DFT results

| compound | case | method | remark | total energy with the impurity replacing Si in the interior of Si minus that with it at the main interface site [eV] | dopant energy on the Si lattice site in the second Si atomic layer from the interface, relative to the primary interface site [eV] | site energy when replacing silicon in the interior of SiO₂, with the main interface site taken as zero [eV] |
|---|---|---|---|---|---|---|
| germanium impurity on the Si site at the Si(001)/SiO₂ interface, structural model including a dimer | 1.69×10¹⁴ atoms/cm² | HSE | energies inside the oxide are probably several eV too high; an idealized interface; this method failed its lab check | 0.06 | 0.00 | 3.76 |